Computed values

* an adlayer of Al(CH3) on Ir(100), 1.19 nm² cell: r2SCAN+rVV10//rev-vdW-DF2 (remark: not checked against measurements; a forced packing, past saturation) average formation energy per adsorbate at a coverage of 10.9 nm⁻², relative to bulk Al and gas-phase CH₄ and H₂ -1.75 eV, average formation energy per adsorbate at a coverage of 11.8 nm⁻², relative to bulk Al and gas-phase CH₄ and H₂ -1.41 eV, average formation energy per adsorbate at a coverage of 13.4 nm⁻², relative to bulk Al and gas-phase CH₄ and H₂ -0.70 eV
* atomic O adsorbed on the Al/Cu-terminated (001) surface of η2-CuAl (axis setting b < c < a), supercell area of 1.23 nm²: rev-vdW-DF2 (remark: not checked against measurements; the surface itself rearranges) average formation energy per adsorbate at a coverage of 8.1 nm⁻², relative to gas-phase O₂ -4.00 eV
* Me-amd* on Al-terminated NiAl(100), 1.0 nm² cell, Me-amd: N,N'-dimethylacetamidinate: optB88-vdW//rev-vdW-DF2 (remark: not checked against measurements) integral formation energy per adsorbate at 1.0 nm⁻² coverage, vs. CH₄(g), NH₃(g) and H₂(g) 1.42 eV, integral formation energy per adsorbate at 2.0 nm⁻² coverage, vs. CH₄(g), NH₃(g) and H₂(g) 1.47 eV, integral formation energy per adsorbate at 3.0 nm⁻² coverage, vs. CH₄(g), NH₃(g) and H₂(g) 1.65 eV, integral formation energy per adsorbate at 4.0 nm⁻² coverage, vs. CH₄(g), NH₃(g) and H₂(g) 2.26 eV
* adsorbed CH on the (100) surface of rhodium, supercell area of 1.16 nm²: r2SCAN+rVV10//rev-vdW-DF2 ΔE_f per adsorbate at 10.3 nm^-2 vs. CH₄(g) and H₂(g), mean 0.77 eV, ΔE_f per adsorbate at 12.0 nm^-2 vs. CH₄(g) and H₂(g), mean 0.99 eV, ΔE_f per adsorbate at 13.8 nm^-2 vs. CH₄(g) and H₂(g), mean 1.20 eV
* θ-CuAl₂(101) (Al/Cu termination) with an OH adlayer, supercell area of 1.41 nm²: rev-vdW-DF2 (remark: not checked against measurements; the surface itself rearranges; at best metastable in rev-vdW-DF2; lies above a mixture of thinner and denser layers in rev-vdW-DF2; may be far too high, as forms that rebuild the surface were set aside) ΔE_f per adsorbate at 10.7 nm^-2 vs. H₂O(g) and H₂(g), mean -1.26 eV, ΔE_f per adsorbate at 11.4 nm^-2 vs. H₂O(g) and H₂(g), mean -1.24 eV